First-principles data

Formula & System & Theory & Remark & Result \\
\hline
a-Ga-Zn-O (cation ratio Ga:Zn = 2:1) & O atom (neighbours Ga at 1.84 Å (which has 4 O), Ga at 1.88 Å (5 O), Zn at 1.97 Å (4 O)), defect-free, quenched sample 2, 1 eV broadening, energy scale calibrated to ZnO's measured peak & r2SCAN with half a core hole & such values missed their lab check; a learned potential made the glass & leading-edge position of the O K-edge XAS at σ$_{abs}$ = 0.25 Mb 532.46 eV; normalized first moment of the O K-edge XAS spectrum over 528–548 eV 539.17 eV; O K-edge XANES peak energy (peak 1 of 2) 536.2 eV; hν at the 2nd of 2 O K-edge absorption maxima 538.0 eV \\
interstitial oxygen near the interface between amorphous HfO$_{2}$ and the underlying amorphous In$_{2}$O$_{3}$ & 3.1 Å into the amorphous HfO2 from interface 1, bonded to 3 Hf at charge 0, bonded to 3 Hf at charge -2, Fermi level at the VBM of amorphous In2O3, against O2 molecules & HSE & one site in one model; not converged with the cell's size; its depth differs with its charge; not checked against measurements & defect formation energy in charge state -1 2.04 eV \\